Calculated properties

DFT (r2SCAN) predicts that Ra₂BiNbO₆ (R-3) has an electron effective mass of 1.20 m0. DFT (r2SCAN) predicts that PdPt₃Ga₄ (R3) has a ρλ figure of merit along the worst transport axis of 27.7 ×10⁻¹⁶ Ω m². DFT (r2SCAN) predicts that ordered VW₂.₅Mo₀.₅ (Pbam) has an optical reflectivity R at 450 nm of 54 %, an optical reflectivity R at 550 nm of 55 %, an optical reflectivity R at 633 nm of 59 % and an optical reflectivity R at 650 nm of 59 %. DFT (r2SCAN) predicts that BaCu₂F₈ (C2) has a hole effective mass along [100] of 3.8 m0. DFT (r2SCAN) gives MgFe3P2 (C2/m) a free-carrier plasma frequency of 1.97 eV, a Fermi velocity vF (rms) of 2.32 ×10⁵ m/s, a bulk resistivity × electron mean free path of 32.6 ×10⁻¹⁶ Ω m², a minimum plasma frequency of 1.27 eV, a plasma frequency along the direction where it is highest of 2.39 eV and a best-axis ρλ of 22.2 ×10⁻¹⁶ Ω m². DFT (r2SCAN) predicts that FeCo₆ (I4/mmm) has a μ_Fe of 3.00 Bohr magnetons. DFT (r2SCAN) gives YPt₃Si (P4mm) an abs. cross section per particle volume (small sphere in water, 400–700 nm) of 17 μm²/μm³ and an abs. cross section per particle volume (small sphere in water, 700–1350 nm) of 4.1 μm²/μm³. r²SCAN+SOC predicts that C₂₂H₂₈K₂O₁₄ (P-1) has a valence-band spin splitting Δv of 0.00 meV, a coefficient α of the SOC-induced valence-band spin splitting of 0.00 eV Å, a spin-splitting energy ΔE (CB) of 0.00 meV and a coefficient α of the linear-in-k spin splitting in the conduction band of 0.00 eV Å. r²SCAN+rVV10 gives Cs₃ErSc₂Te₆ (C2/m) a Te 5p electron count per atom (filled states) of 4.9 and a DOS-weighted average of E − E_VBM over occupied Te 5p states of -1.90 eV. DFT (r2SCAN) gives Cu₅Sn (C2) a DOS at EF with SOC of 0.28 per eV per atom. r²SCAN+rVV10 predicts that C₉H₇BrO₂ (P1) has a shortest C–H distance of 1.08 Å, a shortest C–O distance of 1.21 Å, a nearest-neighbour C–C distance of 1.33 Å and a shortest C–Br distance of 1.91 Å. DFT (r2SCAN) predicts that Ba₃Ir(CN)₃ (P6₃/m) has a modulus of rigidity (G) of 21.7 GPa, a tensile modulus of 57.7 GPa, a Poisson's ratio ν of 0.33, a calculated density of 5.26 g cm⁻³, an incompressibility K of 55.2 GPa and a universal anisotropy factor AU of 0.94. DFT (r2SCAN) predicts that YbRe₂ (P6₃/mmc) (remark: metallic, and in good metals electrons carry most of the heat) has a ratio of bulk to shear moduli (K/G) of 3.38, a longitudinal speed of sound of 4.17 km s⁻¹, a sound velocity vT (shear mode) of 1.92 km s⁻¹, an average speed of sound of 2.16 km s⁻¹, a Debye temperature TD of 246 K and a minimal lattice thermal conductivity (k_min) of 0.65 W/(m K). DFT (r2SCAN) gives La4RuRh2 (C2/m) a second-order elastic constant C11 of 69.1 GPa, a second-order elastic constant C12 of 50.2 GPa, a second-order elastic constant C13 of 43.9 GPa, a second-order elastic constant C22 of 127 GPa, a second-order elastic constant C23 of 57.8 GPa and a second-order elastic constant C33 of 82.3 GPa. DFT (r2SCAN) predicts that ordered CaGe₀.₅Si₀.₅ (Amm2) (remark: metallic, and in good metals electrons carry most of the heat) has an electron thermal conductivity ke at room temperature (WF law) of 19 W/(m K), a ratio of bulk to shear moduli (K/G) of 1.35, a longitudinal speed of sound of 5.88 km s⁻¹, a sound velocity vT (shear mode) of 3.59 km s⁻¹, an average speed of sound of 3.96 km s⁻¹, a Debye temperature TD of 408 K and a minimal lattice thermal conductivity (k_min) of 0.87 W/(m K). DFT (r2SCAN) predicts that LiAg(BF4)2 (P-3m1) has an Ag 4d electron count per atom (filled states) of 10, a DOS-weighted average of E − E_VBM over occupied Ag 4d states of -0.23 eV, a B 2p electron count per atom (filled states) of 0.8, a DOS-weighted average of E − E_VBM over occupied B 2p states of -6.48 eV, a F 2p electron count per atom (filled states) of 5.6 and a DOS-weighted average of E − E_VBM over occupied F 2p states of -4.24 eV. DFT (r2SCAN) predicts that Tl₂Te₃O₇ (P-1) has an average volume per atom of 18.5 Å³/atom. DFT (r2SCAN) predicts that Cu5Au4Zn (C2/m) has an avg. Bader vol. (Cu) of 11.5 Å³, an avg. Bader vol. (Au) of 18.3 Å³ and an avg. Bader vol. (Zn) of 11.3 Å³. r²SCAN+rVV10 predicts that Rb2Na2PaSe4 (C2/m) has a DOS-weighted average of E − E_VBM over occupied Se 4p states of -2.56 eV. DFT (r2SCAN) gives Y₅CuAg₄ (P4/mmm) a ΔEf of -0.30 eV atom⁻¹. DFT (r2SCAN) gives ordered BaMg₀.₅Zn₂.₅ (P1) a free-carrier plasma frequency of 3.28 eV, a Fermi velocity vF (rms) of 4.65 ×10⁵ m/s, a bulk resistivity × electron mean free path of 22.8 ×10⁻¹⁶ Ω m², a minimum plasma frequency of 2.59 eV, a plasma frequency along the direction where it is highest of 3.73 eV and a best-axis ρλ of 17.6 ×10⁻¹⁶ Ω m². DFT (r2SCAN) predicts that HfZr3Cu2 (P4/mmm) has a μ_Cu of 0.06 Bohr magnetons. hybrid DFT (HSE06) gives BaLaAgS₃ (Cmcm) a theoretical VBM–CBM gap of 2.67 eV. DFT (r2SCAN) gives Sr₂AlSi₃ (Imm2) a second-order elastic constant C11 of 59.3 GPa, a second-order elastic constant C12 of 41.8 GPa, a second-order elastic constant C13 of 31.9 GPa, a second-order elastic constant C22 of 105 GPa, a second-order elastic constant C23 of 29.4 GPa and a second-order elastic constant C33 of 159 GPa. r²SCAN+rVV10 gives Cs₅Pb₂S₄ (C2/m) a shortest Pb–S distance of 2.60 Å and a shortest Cs–S distance of 3.32 Å. DFT (r2SCAN) gives ordered SrRh₂Sb₀.₅As₁.₅ (P-4m2) a free-carrier plasma frequency of 3.91 eV, a Fermi velocity vF (rms) of 4.71 ×10⁵ m/s, a bulk resistivity × electron mean free path of 16.0 ×10⁻¹⁶ Ω m², a minimum plasma frequency of 2.35 eV, a plasma frequency along the direction where it is highest of 4.49 eV and a best-axis ρλ of 12.0 ×10⁻¹⁶ Ω m². DFT (r2SCAN) predicts that Mg₈Rh₂In (C2/m) has a L* of 87, a CIE a* of 1, a CIE b* of 1 and a colour coordinate C* (CIELAB) of 1. r²SCAN+SOC predicts that Na₆Sn₂Se₇ (C2/c) has a valence-band spin splitting Δv of 0.00 meV, a coefficient α of the SOC-induced valence-band spin splitting of 0.00 eV Å, a spin-splitting energy ΔE (CB) of 0.00 meV and a coefficient α of the linear-in-k spin splitting in the conduction band of 0.00 eV Å. DFT (r2SCAN) predicts that CuAu₅Si (P4/mmm) has an abs. cross section per particle volume (small sphere in water, 400–700 nm) of 24 μm²/μm³ and an abs. cross section per particle volume (small sphere in water, 700–1350 nm) of 2.5 μm²/μm³. r²SCAN+U+rVV10 gives Sr₂CoO₂Br₂ (I4/mmm) a compression modulus of 51 GPa. DFT (r2SCAN) gives YPd₅Ge₂ (Immm) a second-order elastic constant C11 of 172 GPa, a second-order elastic constant C12 of 112 GPa, a second-order elastic constant C13 of 118 GPa, a second-order elastic constant C22 of 258 GPa, a second-order elastic constant C23 of 120 GPa and a second-order elastic constant C33 of 187 GPa. DFT (r2SCAN) gives NbPdSi (P2₁/m) an interband ε2 averaged over 800–2500 nm of 34.